When GaInPdBa in R3m, no. 160 is calculated with DFT-r2SCAN, the formation enthalpy is -0.61 eV per atom.
When the point defect Va_Mo× (site 2 of 3) in Mo3WSe5Te3 in Pm, no. 6 (pure-element reservoirs, 24-atom supercell) is calculated with vdW-DF-cx (remark: doubtful: it includes the strain energy of another functional's geometry), the defect formation energy is 3.81 eV.